compound & space group & method & result & lab value \\
\hline
KTlPdBr4 & Pmmm & r2SCAN+rVV10 & minimum palladium–bromine bond distance d$_{min}$ 2.45 Å; minimum potassium–bromine bond distance d$_{min}$ 3.35 Å; minimum thallium–bromine bond distance d$_{min}$ 3.38 Å & - \\
IKO$_6$Sb$_4$ & #191 & DFT-r2SCAN & number of electrons in occupied 2p states per O atom 5.0; barycentre of the filled part of the O 2p band referenced to the valence band edge E$_v$ -3.41 eV; number of electrons in occupied 5p states per I atom 5.6; barycentre of the filled part of the I 5p band referenced to the valence band edge E$_v$ -1.31 eV & - \\
B$_2$Cs$_2$S$_7$ & #15 & r2SCAN+rVV10 & atomic volume 26.3 Å^3/atom & - \\
zinc manganite & #8 & r2SCAN+U & energy offset ΔE to the next same-spin valence band 0.18 eV & - \\
BaSe$_4$SiSn & #11 & r2SCAN+rVV10 & EFG tensor eigenvalue V$_{zz}$ for Si 0.75 ×10²¹ V/m²; asymmetry parameter of the electric field gradient at Si 0.67 & - \\
Ge$_2$MgTb$_2$ & #127 & DFT-r2SCAN & atomic volume 22.4 Å^3/atom & - \\
Ba$_3$GaPd$_3$ & #12 & DFT-r2SCAN & average Ba Bader charge 1.15 e; average Pd Bader charge -1.14 e; average Ga Bader charge -0.05 e & - \\
Au$_4$Ba$_2$Bi$_3$Sn & #115 & r2SCAN+rVV10 & Re(ε) at 633 nm -1.5; Im(ε) at 633 nm 19 & - \\
AuSb$_2$Y$_6$ & #189 & r2SCAN+rVV10 & plasma energy 2.18 eV; Fermi velocity v$_F$ (rms) 2.84 ×10⁵ m/s; ρ$_0$ × λ 32.4 ×10⁻¹⁶ Ω m²; minimum plasma frequency 1.36 eV; maximum Drude plasma frequency 3.25 eV; ρλ product along the best axis 15.1 ×10⁻¹⁶ Ω m² & - \\
AsKO$_8$P$_2$ & #147 & DFT-r2SCAN & modulus of the arsenic nuclear quadrupole coupling e²Qq/h 2.44 MHz; highest NQR transition frequency for As 1.22 MHz; EFG tensor eigenvalue V$_{zz}$ for P -5.86 ×10²¹ V/m²; asymmetry parameter of the electric field gradient at P 0.00 & - \\
Ni$_6$SiY$_{12}$ & #204 & DFT-r2SCAN & number of electrons in occupied 4d states per Y atom 2.1; centroid of the occupied Y 4d PDOS (E$_F$ = 0) -1.61 eV; number of electrons in occupied 3d states per Ni atom 8.9; centroid of the occupied Ni 3d PDOS (E$_F$ = 0) -2.04 eV; number of electrons in occupied 3p states per Si atom 3.3; centroid of the occupied Si 3p PDOS (E$_F$ = 0) -2.05 eV & - \\
K$_3$O$_9$Te$_2$Y & #194 & DFT-r2SCAN & EFG tensor eigenvalue V$_{zz}$ for Y 1.18 ×10²¹ V/m²; asymmetry parameter of the electric field gradient at Y 0.00; EFG tensor eigenvalue V$_{zz}$ for Te 2.30 ×10²¹ V/m²; asymmetry parameter of the electric field gradient at Te 0.00 & - \\
Ba$_3$Pd$_4$Sn$_2$ & #12 & DFT-r2SCAN & atomic volume 27.3 Å^3/atom & - \\
C$_{16}$H$_{20}$Cl$_2$CuN$_8$O$_6$ & #2 & r2SCAN+rVV10 & elastic stiffness constant C$_{11}$ 30.4 GPa; elastic stiffness constant C$_{12}$ 13.5 GPa; elastic stiffness constant C$_{13}$ 10.3 GPa; elastic stiffness constant C$_{22}$ 37.0 GPa; elastic stiffness constant C$_{23}$ 20.4 GPa; elastic stiffness constant C$_{33}$ 31.0 GPa & - \\
perovskite thulium orthochromite & - & r2SCAN+U & energy offset ΔE to the next same-spin valence band 0.00 eV & - \\
BaRhSb & #198 & r2SCAN+rVV10 & EFG tensor eigenvalue V$_{zz}$ for Ba -1.63 ×10²¹ V/m²; asymmetry parameter of the electric field gradient at Ba 0.00; modulus of the barium nuclear quadrupole coupling e²Qq/h 9.28 MHz; highest NQR transition frequency for Ba 4.64 MHz; EFG tensor eigenvalue V$_{zz}$ for Rh 4.32 ×10²¹ V/m²; asymmetry parameter of the electric field gradient at Rh 0.00 & - \\
Al$_2$Cr$_{12}$Se$_{24}$Zn$_3$ & #119 & DFT-r2SCAN & magnetization 0.48 T & - \\
PTaTi & #62 & DFT-r2SCAN & absorption cross section per unit volume of a small sphere in water from 400 to 700 nm 13 μm²/μm³; absorption cross section per unit volume of a small sphere in water from 700 to 1350 nm 4.4 μm²/μm³ & - \\
La$_6$RuSb$_2$ & #189 & r2SCAN+rVV10 & density of states at the Fermi level with spin-orbit coupling 0.81 per eV per atom & - \\
Ga$_2$MgMn & #123 & DFT-r2SCAN & elastic stiffness constant C$_{11}$ 131 GPa; elastic stiffness constant C$_{12}$ 32.2 GPa; elastic stiffness constant C$_{13}$ 45.7 GPa; elastic stiffness constant C$_{33}$ 138 GPa; elastic stiffness constant C$_{44}$ 27.4 GPa; elastic stiffness constant C$_{66}$ 51.8 GPa & - \\
As$_2$Cu$_4$Eu & #166 & DFT-r2SCAN & DOS at the Fermi level 0.33 per eV per atom & - \\
magnesium niobate & #12 & DFT-r2SCAN & shear modulus of elasticity 50.3 GPa; Young's modulus E 132 GPa; Poisson ratio 0.31; theoretical density 4.56 g/cm^3; bulk modulus −V(∂P/∂V) 113 GPa; A^U 1.1 & MgNb2O6 (columbite, Pbcn): density 5.04 g/cm³ \\
barium hexafluorogermanate & #148 & DFT-r2SCAN & elastic stiffness constant C$_{11}$ 82.1 GPa; elastic stiffness constant C$_{12}$ 18.7 GPa; elastic stiffness constant C$_{13}$ 21.0 GPa; elastic stiffness constant C$_{33}$ 125 GPa; elastic stiffness constant C$_{44}$ 19.5 GPa; elastic stiffness constant C$_{14}$ 1.6 GPa & - \\
Bi$_2$Cs$_2$Rb$_2$Zn & #166 & r2SCAN+rVV10 & atomic volume 51.4 Å^3/atom & - \\